DFT results

InBiSe₂ (space group R3m) / DFT (PBEsol) (remark: without LO-TO splitting) / maximum zone-center phonon frequency (no LO-TO splitting) 141 cm^-1
Zr₂SnS₅Se (space group P3m1) / HSE06+D3(BJ) / cell volume per atom 21.8 Å^3/atom
Cu2AlInW4O16 (space group C2) / r2SCAN+D3(BJ)-ATM / cell volume per atom 11.0 Å^3/atom
AgPF4 (space group P4/mmm) / hybrid DFT (HSE06) / computed minimum direct band gap 3.151 eV
ordered Mg₀.₈Zn₀.₂Te (space group R3m) / vdW-DF2 / electron effective mass 0.13 m_e
Ca4ZnO5 (space group I4) / vdW-DF-cx (remark: doubtful) / orientationally averaged effective hole mass (harmonic average) 1.098 m_e
ordered W₀.₅Mo₀.₅Pt (space group Pmmm) / hybrid DFT (HSE06) / ΔHf -0.23 eV per atom
NbMo₅Ir₂ (space group P-4m2) / DFT (PBEsol) / lowest zone-centre optic mode frequency (negative when imaginary) 82.28 cm^-1
ZrV (space group P4/nmm) / PET-OMAD-S (machine-learned potential) / cell volume per atom 17.5 Å^3/atom
SrHg2Ga2 (space group I4/mmm) / HSE12s / electronic DOS in a window of about ±0.2 eV centered on the Fermi energy 0.378 states/eV per atom
LiTlHfF₆ (space group P312) / DFT (PBEsol) / K0 27 GPa
PbSe2 (space group I4/mcm), +0.75% uniaxial strain along [100] / PET-OMAD-S (machine-learned potential) (remark: without LO-TO splitting) / maximum zone-center phonon frequency (no LO-TO splitting) 251 cm^-1